Computed values

crystal  space group  system  theory  remark  result
4H-silicon carbide  P6_3mc  Zr at an interstitial site, in the lowest-lying minimum on its diffusion path  HSE06  not checked against measurements  relaxation volume ΔV_rel of the 0 charge state 22.4 Å3
beta-silicon nitride  P6_3/m  Sb dopant on a N site, most stable geometry for each charge state  DD-r2SCAN  not checked against measurements  relaxation volume at charge +2, Fermi level at the top of the valence band 20.1 Å3; ΔV_rel (q = +2, E_F = E_C) 24.6 Å3; linear strain dependence of the formation energy under in-plane biaxial tension on (001), defect charge +2, Fermi level pinned at the valence band edge -882 meV/%; strain derivative of the defect formation energy under uniaxial tension along [100], charge state +2, Fermi level at the VBM -254 meV/%
cubic Rh (rhodium)  Fm-3m  Ge-vacancy complex, in the lowest-lying minimum on its diffusion path  PBEsol  this method missed its lab check  relaxation volume -4.3 Å3
cubic BN (boron nitride)  F-43m  complex of a B vacancy and a C dopant on a B site, most stable geometry for each charge state  DD-r2SCAN  not checked against measurements  relaxation volume ΔV_rel of the 0 charge state -0.3 Å3; biaxial strain coefficient of the defect formation energy ((001) plane, tensile positive), lowest value over all orientations, charge state 0 -15 meV/%; upper bound over defect orientations of the formation energy change per unit tensile biaxial strain in the (001) plane, defect charge 0 28 meV/%; lowest slope of formation energy vs. tensile strain among defect orientations, uniaxial stress along [110], charge 0 -50 meV/%; strain sensitivity of the defect formation energy under [110] uniaxial tensile stress, signed maximum over orientations (q = 0) 45 meV/%
alpha-alumina  R-3c  Ru at an interstitial site, most stable geometry for each charge state  DD-r2SCAN  not checked against measurements  relaxation volume at charge +3, Fermi level at the top of the valence band 18.6 Å3; ΔV_rel (q = +3, E_F = E_C) 42.7 Å3
c-silicon  -  complex of a Si interstitial and a substitutional In impurity, most stable geometry for each charge state  DD-r2SCAN  -  relaxation volume at charge +1, Fermi level at the top of the valence band 20.7 Å3; ΔV_rel (q = +1, E_F = E_C) 18.0 Å3; linear strain dependence of the formation energy under in-plane biaxial tension on (001), defect charge +1, Fermi level pinned at the valence band edge -162 meV/%; lowest slope of formation energy vs. tensile strain among defect orientations, uniaxial stress along [110], charge +1, Fermi level at the valence band maximum -111 meV/%; max ∂E_form/∂ε for [110] uniaxial stress, tension positive, maximum taken over orientations, charge state q = +1, ε_F = VBM -41 meV/%
orthorhombic nickel monosilicide  Pnma  Ti dopant on a Ni site  PBEsol  not checked against measurements  relaxation volume 8.6 Å3; dE_f/dε for biaxial strain in the (001) plane, tension positive -68 meV/%; formation energy change per unit tensile strain under [100] uniaxial stress -32 meV/%
α-calcium fluoride  -  Na dopant on a Ca site, most stable geometry for each charge state  HSE06  not checked against measurements  relaxation volume ΔV_rel of the 0 charge state 4.0 Å3